First-principles data

According to DFT-r2SCAN, Ga₂Rh₂Mg₃ in R-3m, No. 166 has a field gradient Vzz (Rh) of 2.23 ×10²¹ V/m², a field gradient's asymmetry (Rh) of 0.00, a field gradient Vzz (Ga) of 9.13 ×10²¹ V/m², a field gradient's asymmetry (Ga) of 0.00, a quadrupole coupling size (Ga) of 37.8 MHz and a highest NQR line (Ga) of 18.9 MHz.
At the DFT-r2SCAN level, Zn₆PtNiSr₂ in Fm-3m, No. 225 shows a field gradient Vzz (Sr) of 0.00 ×10²¹ V/m², a field gradient Vzz (Ni) of 0.00 ×10²¹ V/m², a field gradient Vzz (Pt) of 0.00 ×10²¹ V/m², a field gradient Vzz (Zn) of -13.1 ×10²¹ V/m², a field gradient's asymmetry (Zn) of 0.00 and a quadrupole coupling size (Zn) of 38.6 MHz.
According to r²SCAN+rVV10, AgHg2I in R3m has a field gradient Vzz (Ag) of 4.43 ×10²¹ V/m², a field gradient's asymmetry (Ag) of 0.00, a field gradient Vzz (I) of -32.4 ×10²¹ V/m², a field gradient's asymmetry (I) of 0.00, a quadrupole coupling size (I) of 539 MHz and a highest NQR line (I) of 162 MHz.
At the DFT-r2SCAN level, Ba2CaPt4Ga3 in P-4m2 shows a field gradient Vzz (Ba) of -7.12 ×10²¹ V/m², a field gradient's asymmetry (Ba) of 0.35, a quadrupole coupling size (Ba) of 40.6 MHz, a highest NQR line (Ba) of 20.7 MHz, a field gradient Vzz (Ca) of 3.08 ×10²¹ V/m² and a field gradient's asymmetry (Ca) of 0.00.
According to DFT-r2SCAN, Ga₂Ni₉Co in P4/mmm, No. 123 has a field gradient Vzz (Co) of -3.60 ×10²¹ V/m², a field gradient's asymmetry (Co) of 0.00, a quadrupole coupling size (Co) of 36.6 MHz, a highest NQR line (Co) of 7.84 MHz and a field gradient Vzz (Ga) of 0.04 ×10²¹ V/m².
According to DFT-r2SCAN, Al₁₁AgO₁₇ in Cmcm, No. 63 has a field gradient Vzz (Ag) of 7.42 ×10²¹ V/m² and a field gradient's asymmetry (Ag) of 0.47.
According to r²SCAN+rVV10, Tl₅NaCl₆ in C2/m, No. 12 has a field gradient Vzz (Na) of 0.52 ×10²¹ V/m², a field gradient's asymmetry (Na) of 0.16, a quadrupole coupling size (Na) of 1.32 MHz and a highest NQR line (Na) of 0.662 MHz.
According to DFT-r2SCAN, HfLiRbF₆ in P-31c, No. 163 has a field gradient Vzz (Rb) of -3.69 ×10²¹ V/m², a field gradient's asymmetry (Rb) of 0.00, a quadrupole coupling size (Rb) of 11.9 MHz, a highest NQR line (Rb) of 5.95 MHz, a field gradient Vzz (Li) of -0.058 ×10²¹ V/m² and a field gradient's asymmetry (Li) of 0.00.
At the DFT-r2SCAN level, Ga₂RhLa₅ in Pbam, No. 55 shows a field gradient Vzz (Rh) of 16.2 ×10²¹ V/m², a field gradient's asymmetry (Rh) of 0.47, a field gradient Vzz (Ga) of 2.27 ×10²¹ V/m², a field gradient's asymmetry (Ga) of 0.58, a quadrupole coupling size (Ga) of 9.37 MHz and a highest NQR line (Ga) of 4.94 MHz.
According to DFT-r2SCAN, InCd₂Au₂CuY₃ in Amm2, No. 38 has a field gradient Vzz (Cu) of 1.34 ×10²¹ V/m², a field gradient's asymmetry (Cu) of 0.45, a quadrupole coupling size (Cu) of 7.12 MHz, a highest NQR line (Cu) of 3.68 MHz, a field gradient Vzz (Cd) of -2.81 ×10²¹ V/m² and a field gradient's asymmetry (Cd) of 0.11.
According to DFT-r2SCAN, NiYSi in I4₁md, No. 109 has a field gradient Vzz (Y) of -0.59 ×10²¹ V/m², a field gradient's asymmetry (Y) of 0.68, a field gradient Vzz (Ni) of 3.83 ×10²¹ V/m², a field gradient's asymmetry (Ni) of 0.56, a quadrupole coupling size (Ni) of 15.0 MHz and a highest NQR line (Ni) of 7.88 MHz.
At the DFT-r2SCAN level, Zn₂Ni₂Ca in I4/mmm, No. 139 shows a field gradient Vzz (Ca) of 0.86 ×10²¹ V/m², a field gradient's asymmetry (Ca) of 0.00, a quadrupole coupling size (Ca) of 0.845 MHz and a highest NQR line (Ca) of 0.181 MHz.
According to DFT-r2SCAN, Au₅Pd₄Fe in C2/m, No. 12 has a field gradient Vzz (Fe) of -4.61 ×10²¹ V/m² and a field gradient's asymmetry (Fe) of 0.43.
At the r²SCAN+U level, MoScCa₂O₆ in P2₁/c, No. 14 shows a field gradient Vzz (Ca) of -2.55 ×10²¹ V/m², a field gradient's asymmetry (Ca) of 0.34, a quadrupole coupling size (Ca) of 2.52 MHz, a highest NQR line (Ca) of 0.533 MHz, a field gradient Vzz (Sc) of 3.15 ×10²¹ V/m² and a field gradient's asymmetry (Sc) of 0.29.
According to DFT-r2SCAN, Sr2Pt2Au in Immm has a field gradient Vzz (Sr) of -5.36 ×10²¹ V/m², a field gradient's asymmetry (Sr) of 0.81, a quadrupole coupling size (Sr) of 39.5 MHz and a highest NQR line (Sr) of 6.22 MHz.
At the r²SCAN+rVV10 level, AgScTe2 in P-421m shows a field gradient Vzz (Te) of -7.83 ×10²¹ V/m² and a field gradient's asymmetry (Te) of 0.69.
According to r²SCAN+rVV10, Sr3Pd in Cmcm has a field gradient Vzz (Pd) of -4.67 ×10²¹ V/m², a field gradient's asymmetry (Pd) of 0.94, a quadrupole coupling size (Pd) of 74.5 MHz and a highest NQR line (Pd) of 19.9 MHz.
According to DFT-r2SCAN, potassium strontium orthovanadate in P2₁2₁2₁, No. 19 has a field gradient Vzz (K) of -1.25 ×10²¹ V/m², a field gradient's asymmetry (K) of 0.85, a quadrupole coupling size (K) of 1.83 MHz, a highest NQR line (K) of 1.02 MHz, a field gradient Vzz (Sr) of 4.98 ×10²¹ V/m² and a field gradient's asymmetry (Sr) of 0.83.
According to r²SCAN+U, Zn₂FeP₂O₈ in P-1, No. 2 has a field gradient Vzz (P) of -1.43 ×10²¹ V/m² and a field gradient's asymmetry (P) of 0.20.
At the r²SCAN+rVV10 level, Ca2PI in R-3m shows a field gradient Vzz (Ca) of 1.72 ×10²¹ V/m², a field gradient's asymmetry (Ca) of 0.00, a quadrupole coupling size (Ca) of 1.69 MHz, a highest NQR line (Ca) of 0.363 MHz, a field gradient Vzz (P) of 1.30 ×10²¹ V/m² and a field gradient's asymmetry (P) of 0.00.
At the DFT-r2SCAN level, SnGa₂Mg₈ in C2/m, No. 12 shows a field gradient Vzz (Ga) of 2.33 ×10²¹ V/m², a field gradient's asymmetry (Ga) of 0.96, a quadrupole coupling size (Ga) of 9.63 MHz, a highest NQR line (Ga) of 5.50 MHz, a field gradient Vzz (Sn) of 5.04 ×10²¹ V/m² and a field gradient's asymmetry (Sn) of 0.33.
According to DFT-r2SCAN, Ga₂In₃Co₂Zr₄ in P2/m, No. 10 has a field gradient Vzz (Co) of 7.64 ×10²¹ V/m², a field gradient's asymmetry (Co) of 0.51, a quadrupole coupling size (Co) of 77.6 MHz, a highest NQR line (Co) of 16.2 MHz, a field gradient Vzz (Ga) of -6.62 ×10²¹ V/m² and a field gradient's asymmetry (Ga) of 0.08.
At the r²SCAN+rVV10 level, TlGeICl₂ in Cm, No. 8 shows a field gradient Vzz (Tl) of 4.58 ×10²¹ V/m², a field gradient's asymmetry (Tl) of 0.19, a field gradient Vzz (Ge) of -3.33 ×10²¹ V/m², a field gradient's asymmetry (Ge) of 0.32, a quadrupole coupling size (Ge) of 15.8 MHz and a highest NQR line (Ge) of 2.61 MHz.
At the DFT-r2SCAN level, NiAs-type NbS in P63/mmc shows a field gradient Vzz (Nb) of -0.16 ×10²¹ V/m², a field gradient's asymmetry (Nb) of 0.00, a quadrupole coupling size (Nb) of 1.24 MHz, a highest NQR line (Nb) of 0.207 MHz, a field gradient Vzz (S) of 2.33 ×10²¹ V/m² and a field gradient's asymmetry (S) of 0.00.
According to DFT-r2SCAN, Ga₃Ag₂Mg₃ in Cmcm, No. 63 has a field gradient Vzz (Ag) of 6.36 ×10²¹ V/m² and a field gradient's asymmetry (Ag) of 0.12.
According to r²SCAN+rVV10, CdHg₂TeSe₂ in Cmc2₁, No. 36 has a field gradient Vzz (Cd) of -2.92 ×10²¹ V/m², a field gradient's asymmetry (Cd) of 0.62, a field gradient Vzz (Te) of -9.69 ×10²¹ V/m², a field gradient's asymmetry (Te) of 0.71, a field gradient Vzz (Se) of -5.44 ×10²¹ V/m² and a field gradient's asymmetry (Se) of 0.56.
According to r²SCAN+U, NiAgLi₂F₆ in P1, No. 1 has a field gradient Vzz (Ag) of -18.5 ×10²¹ V/m², a field gradient's asymmetry (Ag) of 0.17, a field gradient Vzz (Ni) of -2.10 ×10²¹ V/m², a field gradient's asymmetry (Ni) of 0.20, a quadrupole coupling size (Ni) of 8.24 MHz and a highest NQR line (Ni) of 4.15 MHz.
At the r²SCAN+rVV10 level, Cd₃PAt₃ in Pm, No. 6 shows a field gradient Vzz (P) of 0.68 ×10²¹ V/m² and a field gradient's asymmetry (P) of 0.29.
According to DFT-r2SCAN, Ca2AgGa2 in P4/mbm has a field gradient Vzz (Ga) of -4.91 ×10²¹ V/m², a field gradient's asymmetry (Ga) of 0.91, a quadrupole coupling size (Ga) of 20.3 MHz and a highest NQR line (Ga) of 11.5 MHz.
At the DFT-r2SCAN level, TiRuPdAl in P4mm shows a field gradient Vzz (Al) of -1.07 ×10²¹ V/m², a field gradient's asymmetry (Al) of 0.00, a quadrupole coupling size (Al) of 3.80 MHz and a highest NQR line (Al) of 1.14 MHz.
At the r²SCAN+rVV10 level, AlRbTe₂ in I4/mcm, No. 140 shows a field gradient Vzz (Rb) of 5.66 ×10²¹ V/m², a field gradient's asymmetry (Rb) of 0.00, a quadrupole coupling size (Rb) of 18.3 MHz, a highest NQR line (Rb) of 9.14 MHz, a field gradient Vzz (Al) of -0.56 ×10²¹ V/m² and a field gradient's asymmetry (Al) of 0.00.
According to DFT-r2SCAN, sodium europium double molybdate in I-4, No. 82 has a field gradient Vzz (Na) of -0.35 ×10²¹ V/m², a field gradient's asymmetry (Na) of 0.00, a quadrupole coupling size (Na) of 0.890 MHz and a highest NQR line (Na) of 0.445 MHz.